MgSnGe$_{2}$O$_{6}$ (space group C2/c), (001) surface plane, 5.4 Å thick film
functional: DFT (PBEsol)
surface energy per unit area: 0.56 J/m^2

Ca$_{2}$Ti$_{3}$O$_{8}$ (space group C2/m), (110) surface plane, 10.4 Å thick film
functional: r2SCAN meta-GGA
surface energy per unit area: 0.96 J/m^2

ZrPd$_{2}$Si$_{2}$ (space group Cmc2$_{1}$), (010) surface plane, 22.4 Å thick film
functional: PET-OMAD-S (machine-learned potential)
surface energy per unit area: 1.93 J/m^2

Rb$_{2}$NaMnF$_{6}$ (space group I4/mmm), (100) surface plane, 8.8 Å thick film
functional: r2SCAN meta-GGA
surface energy per unit area: 0.46 J/m^2

Sc$_{2}$InN$_{3}$ (space group P4/nmm), (100) surface plane, 9.6 Å thick film
functional: WC
remark: doubtful: it includes the strain energy of another functional's geometry
surface energy per unit area: 2.34 J/m^2

H$_{2}$V$_{2}$O$_{5}$ (space group C2/m), (100) surface plane, 11.9 Å thick film
functional: r2SCAN meta-GGA
surface energy per unit area: 0.48 J/m^2

HfNb$_{2}$N (space group P4/nmm), (100) surface plane, 8.1 Å thick film
functional: mBEEF
remark: doubtful: it includes the strain energy of another functional's geometry
surface energy per unit area: 2.25 J/m^2

BaSr$_{2}$Fe$_{2}$O$_{6}$ (space group I4/mmm), (101) surface plane, 7.6 Å thick film
functional: rigid-ion Morse (force field)
remark: not the ground state
surface energy per unit area: 1.01 J/m^2

Cs$_{2}$BiF$_{6}$ (space group P$\bar{3}$m1), (10$\bar{1}$0) surface plane, 11.2 Å thick film
functional: DFT (PBEsol)
surface energy per unit area: 0.13 J/m^2

ZrAg$_{4}$ (space group I4/m), (110) surface plane, 13.9 Å thick film
functional: MEAM (force field)
surface energy per unit area: 1.12 J/m^2

La6CSb2 (space group Fm-3m), (111) surface, 5.8 Å film
functional: r2SCAN+D3(BJ)
surface energy per unit area: 0.84 J/m^2

Ca$_{6}$AuZn$_{5}$ (space group Cmmm), (100) surface plane, 7.7 Å thick film
functional: PET-OMat-S (machine-learned potential)
surface energy per unit area: 0.57 J/m^2

NiSnSb$_{2}$ (space group P3m1), (11$\bar{2}$0) surface plane, 4.1 Å thick film
functional: DFT (PBEsol)
surface energy per unit area: 0.39 J/m^2

CaPdGa$_{2}$Ge (space group I4mm), (100) surface plane, 6.2 Å thick film
functional: r2SCAN meta-GGA
surface energy per unit area: 0.98 J/m^2

NaGaSi (space group P6$_{3}$/mmc), (11$\bar{2}$0) surface plane, 6.1 Å thick film
functional: r2SCAN meta-GGA
surface energy per unit area: 0.97 J/m^2

AuCu$_{4}$ (space group I4/mmm), (101) surface plane, 10.7 Å thick film
functional: MS0
remark: doubtful: it includes the strain energy of another functional's geometry
surface energy per unit area: 1.49 J/m^2
expt.: Cu0.8Au0.2 (alloy): mean surface energy 1.16 J/m² (1123 K)